Computed values

Compound; Space group; Theory; Energy of formation [eV/atom]
Cu2Ni2O5; P-1; r2SCAN+U; -0.90